First-principles data

Formula; Space group; System; Functional; Result
Zr3Ti3GaSb2; P-62m; -; r2SCAN; "unit cell dimension a 7.258 Å; c lattice constant 3.934 Å; theoretical density 6.759 g/cm³; average nearest-neighbor distance 2.751 Å; average distance from Sb to its 9 nearest neighbors 2.930 Å"
VCo2Ga; Fm-3m; Ir substituting for Co, 25% Ir; r2SCAN; "unit cell dimension a 5.829 Å; avg. dopant–NN distance (8 neighbors) 2.561 Å; relative change in volume per atom 5.949 %"